Simulation summary

With r2SCAN meta-GGA, we obtain for tetragonal sodium orthophosphate in I-42m a density of 2.69 g/cm³, an energy above competing phases of 47 meV/atom and a cohesive energy of 4.57 eV/atom. As measured, Na3PO4 (P-421c) has a cohesive energy of 3550.7 kJ/mol (298 K). Calculations on AgYS2 in I41md with r2SCAN meta-GGA yield a density of 4.93 g/cm³, an energy above competing phases of 21 meV/atom and a cohesive energy of 4.77 eV/atom. Calculations on orthorhombic FeTbC2 in Amm2 with r2SCAN meta-GGA yield a density of 7.92 g/cm³, an energy above competing phases of 15 meV/atom and a states at Fermi level of 0.03 per eV per atom. Calculations on La2Ni2CuBi4 in P4mm (no spin) with r²SCAN+rVV10 yield a density of 9.92 g/cm³, a cohesive energy of 4.12 eV/atom and a states at Fermi level of 0.434 per eV per atom. With r2SCAN meta-GGA, we obtain for orthorhombic PtSr2 in Pnma a density of 6.57 g/cm³, an energy above competing phases of 39 meV/atom, a cohesive energy of 3.76 eV/atom and a states at Fermi level of 0.25 per eV per atom. Calculations on LaPbSbTe in P4/mmm with r²SCAN+rVV10 yield a density of 7.13 g/cm³, a cohesive energy of 4.17 eV/atom and a states at Fermi level of 0.019 per eV per atom. Calculations on trigonal Hg2SiF6 in P3m1 with r2SCAN meta-GGA yield a density of 5.64 g/cm³ and a cohesive energy of 3.66 eV/atom. With r2SCAN meta-GGA, we obtain for O3-RhNaO2 a density of 6.10 g/cm³, an energy above competing phases of -79 meV/atom and a cohesive energy of 4.40 eV/atom.